DFT results

Measurements on La2O3 (P-3m1) find a linear thermal expansion coefficient of 11.9 10⁻⁶/K (298 to 1053 K).
Q: What does r²SCAN give for cubic La2O3 (Ia-3, No. 206)?
A: The fully quasi-harmonic mean linear thermal expansivity at T = 300 K computed with r2SCAN is 7.8 10⁻⁶/K and the fraction of the positive contribution to thermal expansion canceled by modes with negative Grüneisen parameters at 300 K (r2SCAN) is 4 %.